Compound  Symmetry  Functional  Incompressibility [GPa]
Ga3InAs2Sb2  Cmm2  PET-OMAD-S (machine-learned potential)  52